DFT results

formula	space group	method	remark	result
Pt₆MoAl	P4/mmm	PBEsol+DMFT	-	largest lasting magnetic moment of any d shell in the paramagnetic regime 0.424 μB; instantaneous d-shell moment (maximum over sites) 1.840 μB; m*/m_band 1.143
Ge₂S₃	R-3m	SCAN+rVV10	-	average volume per atom 19.3 Å³/atom
Pb₂RbCsBr₆	Pmn2₁	GGA-PBEsol	-	formation energy per atom -1.41 eV atom⁻¹
HfSr₂O₄	Pbam	evGW0@r2SCAN	-	calculated bandgap 5.32 eV
NaMgAgF6	P312	r²SCAN	doubtful: the cells may be in different spin or electronic states, so their differences needn't come from the stated change	calculated bandgap 0.00 eV
Sn₂GeSiO₈	C2/m	BEEF-vdW	-	average volume per atom 10.7 Å³/atom
ZnH2CdO2Cl2	P3m1	r2SCAN+D4	-	formation energy per atom -1.31 eV atom⁻¹
AuAgPd₂Sc₂	Amm2	GGA-PBEsol	-	average volume per atom 17.1 Å³/atom